VIr (P21/m)
functional: DFT (PBEsol)
avg. NN distance at the V site (12 neighbors): 2.672 angstrom

VPt2Ni2 intermetallic (C2/m)
functional: r2SCAN meta-GGA
avg. NN distance at the V site (12 neighbors): 2.623 angstrom